1. InGaZnO4 (amorphous, quench rate = 3 K/ps), O atom (bonded to 1 In, 1 Ga and 1 Zn; 3.52 Å from the defect) at an O vacancy holding two H (charge +2; as one H on metal and a hydroxyl; the missing O was bonded to 3 In and 1 Zn; nearest metals In at 2.1 Å, In at 2.1 Å, In at 2.6 Å, Zn at 2.7 Å and Ga at 3.2 Å): DFT (r2SCAN) (remark: not checked against measurements; a learned potential made the glass; without the cell's charged background, about 0.2 eV higher per unit of positive charge; with the core hole its sign may differ) initial-state O 1s binding-energy shift (relative to its element's mean in the defect-free film) -0.04 eV, initial-state O 1s binding-energy shift (relative to the same atom without the defect) 0.33 eV